First-principles data

Within PET-MAD-S 1.6 (machine-learned potential), yttrium tin germanide (Y₂SnGe) (Amm2) (3/3 SL) is found to have a formation enthalpy of -0.9 eV atom⁻¹.

Within HSE06+D3, an isolated sheet of gallium(II) selenide (GaSe) (bilayer, one layer rotated by 180°, Se directly above Se) is found to have a lattice constant a of 3.769 Å, a nearest-neighbor distance averaged over all atoms of 2.453 Å, an out-of-plane distance between the outermost atoms of 13.49 Å and a centre-to-centre interlayer spacing of 8.741 Å.

Within DFT-PBEsol, scandium bismuthide (ScBi) (P6₃/mmc) is found to have a DOS within ~0.4 eV of EF of 0.290 states/eV per atom.

NbRu₂Zn intermetallic (P4/mmm) was studied in PET-MAD-S 1.6 (machine-learned potential), where its formation enthalpy equals -0.3 eV atom⁻¹.

Within AM05, BaSrMg₂P₂H₂ (P3m1) (1/1 SL) is found to have a calculated bandgap energy of 1.5 eV.

MgSiAsP (I2₁2₁2₁) (1/1 SL) was studied in PET-MAD-S 1.6 (machine-learned potential), where its bulk modulus B equals 66 GPa.

TiRhCu4 (F-43m) was studied in DFT (r2SCAN), where its formation enthalpy equals -0.2 eV atom⁻¹.

TiWRu₆Al₄ intermetallic (Pmmm) (1/1 SL) was studied in PET-MAD-S 1.6 (machine-learned potential), where its arithmetic mean of the Voigt and Reuss shear moduli equals 107.8 GPa, its polycrystalline Young's modulus (Hill) equals 274.9 GPa, its Voigt-Reuss-Hill Poisson ratio ν_VRH equals 0.275, its vL (polycrystal) equals 6.048 km s⁻¹, its transverse wave speed cT in a polycrystalline solid equals 3.369 km s⁻¹ and its elastic-constant Debye temperature TD equals 465.9 K.

Within HISS, magnesium zinc sulfide (MgZnS₂) (P3m1) (2/2 SL) is found to have a bulk modulus B of 70 GPa.

Within DFT-PBEsol, LiSmTeSe (R3̄m) (2/2 SL) is found to have a calculated bandgap energy of 0.0 eV.

hafnium vanadium selenide (HfVSe₄) (P3̄m1) was studied in rMS-RPBEl (remark: doubtful: it includes the strain energy of another functional's geometry), where its formation enthalpy equals -0.9 eV atom⁻¹.

Pd2TeSeS2 (P21) (2 + 2 superlattice) was studied in DFT (r2SCAN), where its directional harmonic mean hole mass ⟨1/mh*⟩⁻¹ equals 1.051 m_e.

An isolated sheet of Ni₃GeTe₂ (bilayer, parallel stacking, Te over Ge) was studied in r2SCAN+D3(BJ), where its lattice constant a equals 3.898 Å, its nearest-neighbor distance averaged over all atoms equals 2.459 Å, its out-of-plane distance between the outermost atoms equals 13.40 Å and its centre-to-centre interlayer spacing equals 8.250 Å.

ScAlN2 (Pmc21) was studied in HSE06+BSE, where its median ħω of optical transitions equals 6.716 eV.

Within DFT-PBEsol, Mg₂La₃Sn intermetallic (Cmmm) is found to have a lattice constant a of 5.229 Å, a lattice constant b of 15.70 Å, a lattice constant c of 4.313 Å, a D_calc of 5.478 g cm⁻³, a nearest-neighbor distance averaged over all atoms of 3.352 Å and an average bond length from Sn to its 12 closest atoms of 3.496 Å.

Ag4InGa (Amm2) (1 + 1 superlattice) was studied in DFT (LDA) (remark: doubtful: it includes the strain energy of another functional's geometry), where its formation enthalpy equals 0.0 eV atom⁻¹.

Ba2MgCu3P4 (P-4m2) was studied in DFT (LDA), where its DOS within ~0.4 eV of EF equals 0.209 states/eV per atom.

Within hybrid DFT (HSE06), CaMgZn₂O₂S₂ (P3m1) (2/2 SL) is found to have a formation enthalpy of -1.8 eV atom⁻¹.

Within DFT (r2SCAN), Ta4MoWFe2 (P4/mmm) (1 + 1 superlattice) (remark: doubtful) is found to have a M_orb for the most magnetic atomic species of 0.087 μ_B.

Within DFT (r2SCAN), Ba₄Cu₃Ag₃ intermetallic (P2/m) (1/1 SL) is found to have a DOS within ~0.4 eV of EF of 0.530 states/eV per atom.

Ti₃Pb intermetallic (Pm3̄n) was studied in DFT (r2SCAN) (remark: doubtful: the cells may be in different spin or electronic states, so their differences needn't come from the stated change), where its volume per atom equals 19 Å3/atom.

Nb3Rh (Pm-3n) was studied in r2SCAN+rVV10, where its DOS within ~0.4 eV of EF equals 0.817 states/eV per atom.

TiNbAl₂ intermetallic (P4/mmm) (2/2 SL) was studied in BEEF-vdW, where its bulk modulus B equals 130 GPa.

Within DFT (r2SCAN), Sc₄Zn₂SeS (C2/m) (2/2 SL) is found to have a formation enthalpy of -1.2 eV atom⁻¹.